First-principles data

| Crystal | Symmetry | Functional | D(E_F) [per eV per atom] |
|---|---|---|---|
| CaAgAu2Zn4 | #166 | r2SCAN | 0.30 |
| Rh2SnTe | #14 | r2SCAN | 0.42 |
| MgNiPt2 | #139 | r2SCAN | 0.63 |
| ScAg2Ga2 | #166 | r2SCAN | 0.31 |
| SrHf2S4 | Cmcm | r2SCAN | 0.28 |
| Y4AsSe3 | #139 | r2SCAN | 0.40 |
| RhIn5 | #140 | r2SCAN | 0.39 |
| LaMg2Pd2 | #139 | r2SCAN | 0.45 |
| Zr3Co | #63 | r2SCAN | 0.98 |
| Pd8Sn2S | #71 | r2SCAN | 0.31 |
| NbPd4Au | #12 | r2SCAN | 0.77 |
| Ba2MgAl2 | #12 | r2SCAN | 0.69 |